Calculated properties

[HISS] tetragonal LuCo2Ge2(100) surface (I4/mmm), slab thickness = 5.8 Å (remark: doubtful: it includes the strain energy of another functional's geometry): γ_surf = 2.31 J m⁻²